trigonal Al2 Co2 Si1 (P-3m1), (0001) surface plane, terminated by Al over Co by r2SCAN meta-GGA → vacuum work function 4.41 eV
orthorhombic C1 Nb3 Si1 (Cmcm), (001) surface plane, terminated by NbSi over Nb by r2SCAN meta-GGA → vacuum work function 3.89 eV
orthorhombic Cu1 Fe2 Ge2 (Pmma), (100) surface plane, terminated by FeCu over FeGe2 by r2SCAN meta-GGA → vacuum work function 3.77 eV
Sc2Co3Ir (R-3m), (10-11) surface, ending in Co over Sc by r2SCAN meta-GGA → vacuum work function 3.45 eV
tetragonal P2 Pr1 Rh2 (P4/nmm), (101) surface plane, terminated by P over Rh by r2SCAN meta-GGA → vacuum work function 4.40 eV
hexagonal Ag2 In3 La3 Pd1 (P-62m), (11-20) surface plane, terminated by a half layer of In over PdAg2 by r2SCAN meta-GGA → vacuum work function 4.06 eV
cubic Bi1 Ti6 Zn1 (Pm-3), (111) surface plane, terminated by 3 Ti over Bi by r2SCAN meta-GGA → vacuum work function 3.57 eV
orthorhombic Cu1 S4 Sb1 Sn1 (Imma), (011) surface plane, terminated by Cu over 4 S by r2SCAN meta-GGA → vacuum work function 5.72 eV
monoclinic Na1 O6 Os1 Sr2 (P21/c), (010) surface plane, terminated by O over O by r2SCAN meta-GGA → vacuum work function 4.41 eV
Hf4Al11Si (Pmmm), (001) surface, ending in Al over Hf by r2SCAN meta-GGA → vacuum work function 4.01 eV
tetragonal Fe4 Pt1 (I4/m), (101) surface plane, terminated by Fe over Fe and Pt by r2SCAN meta-GGA → vacuum work function 4.03 eV
hexagonal As7 Ni12 Y2 (P-6), (0001) surface plane, terminated by YNi6As4 over YNi6As3 by r2SCAN meta-GGA → vacuum work function 4.47 eV